Calculated properties

Compound	Symmetry	Case	Method	Remark	Result
pseudomorphic Hf/Ta(100)	-	1 monolayer	r²SCAN+rVV10	-	work function 3.72 eV; shortest distance from the first layer to substrate Ta 2.88 Å; Bader charge per atom of the first layer 0.40 e; magnitude of the top layer's Hirshfeld spin moment per atom 0.12 μB; top layer's d-band centre relative to the Fermi level 1.80 eV
IrAl	Pm-3m	free-standing 1.06 nm thick (110) film, 5 atomic layers, with 7.9 F atoms/nm² adsorbed in an ordered layer on the top face	r2SCAN	this method missed its lab check on elements' work functions	work function (mean of the top and bottom faces) 5.63 eV
atomic hydrogen adsorbed as a layer on Mo(110)	-	1.12 nm² cell	rev-vdW-DF2	-	work function (15.2 per nm²) 4.88 eV; mean Bader charge per adsorbate (15.2 per nm²) -0.41 e; work function (16.9 per nm²) 5.00 eV; mean Bader charge per adsorbate (16.9 per nm²) -0.39 e
initially bare Ru(10-10), after adsorbing 8.7 O per nm²	-	0.92 nm² cell	r²SCAN+rVV10	r2SCAN+rVV10's magnetism here may be an artefact; this method missed its lab check on level shifts	work function 6.19 eV; change in work function from the unmodified surface 1.33 eV
SiH-covered Si-terminated MnP-type RhSi(011) (cell setting b < a < c)	-	1.58 nm² cell	rev-vdW-DF2	at best metastable in rev-vdW-DF2	work function (13.9 per nm²) 4.44 eV; mean Bader charge per adsorbate (13.9 per nm²) 0.13 e
In adatom on free-standing tetravacancy graphene (missing one C and its 3 nearest neighbours)	-	where it lands, in a periodic sheet of 68 atoms	r²SCAN+rVV10	-	work function (on the atom's side) 4.44 eV
copper (Cu)	No. 225	free-standing 0.62 nm thick (111) film, 3 atomic layers, with 9 H atoms/nm² adsorbed in an ordered layer on the top face	RPBE on rescaled r²SCAN geometries	this method missed its lab check on elements' work functions	work function (mean of the top and bottom faces) 4.61 eV
clean W(110)	-	full inhibitor layer of diethyl disulfide (bound by Et2S2 → 2 C2H5S*), 1.48 nm² cell, 2.7 molecules per nm²	r²SCAN+rVV10	-	work function 2.73 eV
pseudomorphic Al/Pt(111)	-	2 monolayers	r²SCAN+rVV10	the slab's magnetism may be an artefact	work function 4.02 eV; shortest distance from the first layer to substrate Pt 2.53 Å; Bader charge per atom of the first layer 1.25 e; magnitude of the top layer's Hirshfeld spin moment per atom 0.00 μB
an adlayer of atomic O on Al/Co-terminated CoAl(110)	-	0.91 nm² cell	rev-vdW-DF2	the surface itself rearranges; at best metastable in rev-vdW-DF2; the program warned about an electronic state; may be far too high, as forms that rebuild the surface were set aside	work function (15.4 per nm²) 5.39 eV; mean Bader charge per adsorbate (15.4 per nm²) -1.50 e
an adlayer of HfCp on Si-terminated HfSi(210) (axes b < c < a)	-	1.07 nm² cell	rev-vdW-DF2	-	work function (0.9 per nm²) 3.75 eV; mean Bader charge per adsorbate (0.9 per nm²) 0.52 e; work function (2.8 per nm²) 3.91 eV; mean Bader charge per adsorbate (2.8 per nm²) 0.32 e; work function (3.7 per nm²) 3.44 eV; mean Bader charge per adsorbate (3.7 per nm²) 0.30 e
cyclopentadienyl adsorbates on platinum (111)	-	1.29 nm² cell	rev-vdW-DF2	at best metastable in rev-vdW-DF2; a forced packing, past saturation	work function (3.9 per nm²) 3.90 eV; mean Bader charge per adsorbate (3.9 per nm²) -0.09 e
initially unpassivated aluminum (110) surface with bromine adsorbed to an areal density of 8.9 atoms/nm²	-	0.90 nm² cell	RPBE//r²SCAN+rVV10	a rebuilt layer, which a real surface needn't reach; r2SCAN+rVV10 missed its lab check on level shifts	work function 5.34 eV; change in work function from the unmodified surface 1.32 eV
scandium trialuminide (Al₃Sc)	No. 221	free-standing 0.71 nm thick (111) film, 3 atomic layers, with 3.5 N atoms/nm² adsorbed in an ordered layer on the top face	r2SCAN	this method missed its lab check on elements' work functions	work function (mean of the top and bottom faces) 4.50 eV
N(CH₃)₂ adlayer on the Si-terminated WSi₂(112) surface (tetragonal phase)	-	1.24 nm² cell	rev-vdW-DF2	the surface itself rearranges; a forced packing, past saturation	work function (7.2 per nm²) 3.05 eV; mean Bader charge per adsorbate (7.2 per nm²) -0.76 e
pseudomorphic Au on monolayer WSe2	-	2 monolayers	r²SCAN+rVV10	-	work function 4.73 eV; shortest distance from the first layer to substrate Se 2.54 Å; Bader charge per atom of the first layer 0.02 e; magnitude of the top layer's Hirshfeld spin moment per atom 0.00 μB; top layer's d-band centre relative to the Fermi level -3.46 eV